r2SCAN + spin-orbit coupling predicts that C22H18N2O4 (P-1) has a valence spin splitting of 0.00 meV, a valence spin splitting coefficient α of 0.00 eV Å, a conduction spin splitting of 0.00 meV and a conduction spin splitting coefficient α of 0.00 eV Å.

r2SCAN+rVV10 predicts that elemental nitrogen (N) (P4_2/mnm) has a mean Bader charge (N) of 0.00 e.

r2SCAN predicts that Sr2Pt3ZnAs4 (P-4m2) has a nearest neighbours (Pt–As) of 2.51 Å, a nearest neighbours (Zn–As) of 2.62 Å and a nearest neighbours (Sr–As) of 3.34 Å.

r2SCAN gives La2RhPt3As4 (P-4m2) a reflectance (450 nm) of 46 %, a reflectance (550 nm) of 46 %, a reflectance (633 nm) of 49 % and a reflectance (650 nm) of 49 %.